At the r²SCAN+rVV10 level, a Cu15Si4(100)/Ba2ZrS4(001) stack shows a shortest distance across of 2.22 Å and an interface dipole of 1.58 eV.